Simulation summary

Calculations on the first transition state in the aqueous cleavage of the Si-O bond of Si(OH)3-OSn(OH)3 (a cluster model of a silicate of Sn) by acid hydrolysis with H3O⁺ (3 further explicit waters, etchant at 1 mol/L, associative path; at this point: Si-O forms) with ωB97M-V/SMD//B3LYP-D4 yield a Si-O WBO (bond to leaving group) of 0.55, an intrinsic atomic orbital partial charge on the central silicon atom of 1.91 e, a leaving O atom charge (IAO) of -0.83 e and a WBI of the forming Si–O bond of 0.22.